Simulation summary

revTPSS predicts that Cu4PtNiCo2 (space group P4mm) has a magnetic moment of 0.50 μB per atom.

r2SCAN meta-GGA predicts that NbFeBa2O6 (space group I4/mmm) has a magnetic moment of 0.50 μB per atom.